DFT results

Q: What does DFT (r2SCAN) give for Ca2MgPd2 (Immm) (+1.6% biaxial strain in the (001) plane)?
A: The longest Ca bond length in the first coordination shell is 3.817 angstrom and the strain perpendicular to the (001) plane is -1.436 %.

Q: What does DFT (r2SCAN) give for Sr$_{3}$Ca$_{3}$GeO$_{8}$ (#12) ((001) biaxial strain, ε = -3%)?
A: The longest Ca bond length in the first coordination shell is 2.520 angstrom and the strain perpendicular to the (001) plane is 1.788 %.

Task: estimate the DFT (r2SCAN) result for BaCaZnBi2 (Cmc21) (+1.5% biaxial strain in the (001) plane).
Answer: longest Ca bond length in the first coordination shell 3.301 angstrom and strain perpendicular to the (001) plane -0.891 %

Q: What does hybrid DFT (HSE06) give for Ca$_{2}$SnO$_{4}$ (#55) ((001) biaxial strain, ε = -3%)?
A: The longest Ca bond length in the first coordination shell is 2.691 angstrom and the strain perpendicular to the (001) plane is 1.913 %.